Calculated properties

formula & symmetry & functional & electronic contribution to the dielectric constant & optical refractive index & Δn & below-gap reflectance & electronic polarizability α$_e$ [Å³ per formula unit] \\
\hline
Ca2Ru7O18 & P-1 & HSE & 9.74 & 3.12 & 0.195 & 0.265 & 55.2 \\